Within DFT (r2SCAN), an O dopant on a P site neighboring a Ga monovacancy (O_P–V_Ga) in zincblende gallium monophosphide (charge -2, C3v symmetry, atom: the defect's O, with 3 Ga as neighbours) (remark: the cell may be too small) is found to have an on-site force constant (stiffest axis, with all other atoms held) of 10.3 eV/Å², an on-site force constant (middle axis, with all other atoms held) of 10.3 eV/Å² and an on-site force constant (softest axis, with all other atoms held) of 4.18 eV/Å². TiSi₂ (titanium disilicide) in Fddd, orthorhombic (C54, b < a < c, uniaxial strain ⊥ (010), transverse lattice vectors fixed) was studied in DFT-PBEsol (remark: not checked against measurements; in r2SCAN an instability sets in before the peak), where its ideal strength in uniaxial strain (first peak of the true stress) equals 30.2 GPa and its engineering tensile strain at the peak stress equals 21 %. An O atom (bonded to 1 In, 1 Ga and 1 Zn; to 2 In, 1 Ga and 1 Zn without the defect; 2.79 Å from the defect) at an O vacancy holding one H (charge +1; as H on metal; the missing O was bonded to 2 In and 1 Zn; nearest metals In at 2.1 Å, Zn at 2.5 Å, Zn at 2.6 Å, In at 2.7 Å and Zn at 3.2 Å) in a-InGaZnO (In:Ga:Zn = 2:1:2) was studied in DFT (r2SCAN) (remark: such values missed their lab check; a learned potential made the glass), where its quadrupole coupling C_Q of ¹⁷O equals 4.81 MHz and its field-gradient asymmetry η equals 0.66. The reaction Al-O + NH3 → Al-NH2 + H-O of one molecule with one Al-O bond in amorphous phase of Al₃O₃N (at one 1.98 Å bond picked for a low transition state, with the attacked Al bonded to 4 O and 1 N, and the leaving O to 3 Al at angles of 89° and 138° to the bond, in the product) was studied in r2SCAN+rVV10 (remark: a learned potential made the glass; other bonds change too; the attacked bond doesn't fully break), where its distance from the attacked Al to the leaving O equals 2.39 Å, its distance from the attacked Al to the molecule's N equals 2.02 Å, its distance from the molecule's N to the transferred H equals 3.51 Å and its distance from the leaving O to the transferred H equals 0.99 Å. a freestanding (101)-oriented tetragonal ZrO₂ (P42/nmc) thin film with a thickness of 6 cation layers (planes indexed in a 3.6 Å × 3.6 Å × 5.2 Å cell, no surface passivation, 1 substitutional Zn (Zr site, 2nd cation layer) and 1 vacant O site per 45 Å² cell) was studied in r2SCAN+rVV10 (remark: this method missed its lab check; the doped film is only metastable with the dopants in the middle; includes a rearrangement of a face with the dopants in the middle), where its segregation energy from the film's middle (negative if favorable) equals -1.097 eV per Zn. An O atom (neighbours Zn at 1.98 Å (which has 4 O), Zn at 1.98 Å (4 O), In at 2.07 Å (5 O), Zn at 2.14 Å (5 O)) in a-In-Zn-O (cation ratio In:Zn = 1:3) (melt-quench model no. 4, without defects, 1 eV smearing, energy calibration from the experimental ZnO peak position) was studied in r2SCAN with half a core hole (remark: not checked against measurements; a learned potential made the glass), where its peak cross-section of the O K-edge absorption (1st of 3 peaks) equals 0.99 Mb, its peak cross-section of the O K-edge absorption (2nd of 3 peaks) equals 1.07 Mb and its peak cross-section of the O K-edge absorption (3rd of 3 peaks) equals 0.83 Mb. Within RPBE//rev-vdW-DF2, NH₃* + O* → NH₂* + OH* on Rh(111) (9.9 O/nm² precoverage) (1.01 nm² surface supercell) (remark: the layer rearranges into a higher form than its reference, and a lower one may exist; the search may have missed a lower arrangement of the layer) is found to have an activation barrier from the separately adsorbed reactants of 1.49 eV. TiO₂ (titanium(IV) oxide) in P4₂/mnm, tetragonal (rutile-type structure, uniaxial tension along [100], other stresses relaxed) was studied in DFT (r2SCAN) (remark: past the first instability in r2SCAN), where its stiffness of the softest long-wavelength acoustic wave (at 2.5% tensile strain) equals 51.9 GPa, its stiffness of the softest long-wavelength acoustic wave (at 5% tensile strain) equals 57.5 GPa, its stiffness of the softest long-wavelength acoustic wave (at 10% tensile strain) equals 61.8 GPa, its stiffness of the softest long-wavelength acoustic wave (at 15% tensile strain) equals 57.7 GPa and its stiffness of the softest long-wavelength acoustic wave (at 25% tensile strain) equals 23.3 GPa.